Calculated properties

reconstructed β-Si3N4(0001) surface, free of adsorbates, one impact of a neutral 25 eV O atom, incident along the normal, on a line that passes 1.78 Å from N 0.8 Å below the top and 0.46 Å from Si 1.9 Å below the top, slab at 0 K, at the moment of the greatest force on the projectile by r²SCAN molecular dynamics (remark: one trajectory, not a mean) -> force on the projectile 86.4 eV/Å, distance from the projectile to the nearest Si atom 1.11 Å, depth of the projectile (below the host's highest atom, negative above it) 0.91 Å, kinetic energy of the projectile 4.09 eV